Q: What does r2SCAN+rVV10 give for a chromium-for-magnesium substitution in magnesium metasilicate ilmenite (site fraction 1/8)?
A: The net spin moment of the cell is 4 μB and the largest spin moment on one atom is 3.327 μB.

Task: estimate the TASK result for an arsenic-for-sulfur substitution (site 2 of 5) in KB₃S₅ (space group P1) (site fraction 1/20).
Answer: net spin moment of the cell 1 μB and largest spin moment on one atom 0.406 μB

Task: estimate the r2SCAN+rVV10 result for Ti substituting for In (site 8 of 8) in In8As5Sb3 (space group Pm) (1 in 16).
Answer: net spin moment of the cell 0.926 μB and largest spin moment on one atom 0.814 μB

Task: estimate the DFT-PBEsol result for a sulfur-for-chlorine substitution (site 2 of 3) in RbCl₃ (space group P-1) (site fraction 1/18).
Answer: net spin moment of the cell 1 μB and largest spin moment on one atom 0.430 μB